Within DFT-HSE06, the Mg_Cu defect in stannite-type CdCu2GeTe4 (1 of 8 replaced) is found to have a computed ε(lowest unoccupied) − ε(highest occupied) of 0.000 eV.

Within r²SCAN+rVV10, the Cu_S defect (site 2 of 3) in V5S8 (C2/m) (1 of 16 replaced) is found to have a computed ε(lowest unoccupied) − ε(highest occupied) of 0.000 eV.